Calculated properties

* monoclinic CdLiRbS₂ [C2/m]: r2SCAN+D3(BJ)-ATM theoretical smallest direct gap 2.398 eV
* Ti2InN [P63/mmc], Sn substituting for Ti, 1 in 16: LDA density of states within about 0.4 eV of the Fermi level 0.524 states/eV per atom
* orthorhombic LiH₂AsOF₆ [Imma], neutral vacant fluorine site (site 1 of 2), 44-atom simulation cell: PBEsol net spin moment of the cell 1 μB
* monoclinic ZnCu₂Sr₂ [C2/m]: HSE06 density of states within about 0.4 eV of the Fermi level 0.457 states/eV per atom
* hexagonal AlNi₃U₂ [P6₃/mmc]: PBEsol volume 14.6 Å³/atom
* rhombohedral cadmium metastannate [R3c]: MACE-MPA-0 (machine-learned potential) shear modulus (Hill average) 66.93 GPa, Young's modulus (Hill average) 174.3 GPa, elastic constant C11 273.7 GPa, elastic constant C12 130.4 GPa, elastic constant C13 96.58 GPa, elastic constant C33 176.0 GPa
* orthorhombic AuVNb [Cmmm]: r2SCAN transverse speed of sound in a polycrystal 2.245 km/s, elastic Debye temperature 297.8 K
* AuSnSb2 [I-42d], neutral Au-on-Sb antisite, 32-atom cell, from the pure elements: r2SCAN defect formation energy 0.79 eV
* CrB-type SrGe [Cmcm], (001) surface, 18.6 Å film: HSE06 theoretical band gap 0.00 eV
* double perovskite TaScBa₂O₆: PBEsol shear modulus (Hill average) 101.0 GPa, Young's modulus (Hill average) 251.3 GPa, elastic constant C11 306.1 GPa, elastic constant C12 92.15 GPa, elastic constant C44 97.19 GPa, Poisson's ratio (Hill average) 0.244
* monoclinic Ba₂GeNAs [P2₁/m], neutral hydrogen interstitial defect, 40-atom host supercell, chemical potentials taken from the elemental phases: LAK (remark: doubtful: it includes the strain energy of another functional's geometry) defect formation energy 0.24 eV
* NiAl7 [Fm-3m], Si substituting for Al (next to 12 Al), 1 in 28: HSE06 substitution energy 0.31 eV
* MoSi2-type AlAu₂ [I4/mmm], palladium substituting for aluminum, sublattice concentration 1/9: r2SCAN density of states within about 0.4 eV of the Fermi level 0.260 states/eV per atom
* orthorhombic Rh₅La₂B₄ [Fmmm]: PBEsol energy of formation -0.72 eV/atom
* Y3RuO7 [C2221], Ir substituting for Ru, 1 in 4: vdW-DF (remark: not the ground state; doubtful: the moment doesn't fit the electron count, so bands are partly filled on this k-mesh) net spin moment of the cell 9.638 μB, largest spin moment on one atom 1.875 μB
* YAgSSe [R-3m], (0001) surface, 10.9 Å film: PBEsol surface energy 0.35 J/m2
* tetragonal VTi₂CN₂ [I4/mmm]: PBEsol energy of formation -1.44 eV/atom
* orthorhombic U₄SbPN₄ [Cmmm]: PBEsol+SOC (remark: doubtful: the cells may be in different spin or electronic states, so their differences needn't come from the stated change) energy of mixing from U2SbN2 and U2PN2 in the I4/mmm structure 28.82 meV/atom
* Ti3W5 [C2/m], neutral C interstitial, 24-atom cell: HSE06 density of states within about 0.4 eV of the Fermi level 0.615 states/eV per atom
* tetragonal AgYS₂ [P4̄2₁m], neutral vacant yttrium site, 32-atom simulation cell: HSE06 (remark: doubtful: the moment doesn't fit the electron count, so bands are partly filled on this k-mesh) theoretical widest gap near the Fermi level 1.917 eV, theoretical gap between filled and empty levels 0.000 eV, net spin moment of the cell 2.75 μB, largest spin moment on one atom 0.219 μB
* orthorhombic GaNi₂Co₅ [Amm2], neutral cobalt antisite on the nickel site (site 1 of 2), 32-atom host supercell, chemical potentials taken from the elemental phases: r2SCAN defect formation energy 0.18 eV
* Zn₂IrGe, (0001) thin film, thickness ≈ 8 Å, indices referred to the ordered cell, Cu substituted for the outermost Zn: HSE06 theoretical band gap 0.00 eV
* ZnPd₂Fe, (110) thin film, thickness ≈ 8 Å, Ga substituted for the outermost Zn: HSE06 (remark: doubtful) density of states within about 0.2 eV of the Fermi level 0.288 states/eV per atom, spin polarisation near the Fermi level -6.37 %
* trigonal CuTa₂S₄ [P3m1], bromine substituting for sulfur (site 4 of 4), sublattice concentration 1/16: rev-vdW-DF2 density of states within about 0.4 eV of the Fermi level 0.330 states/eV per atom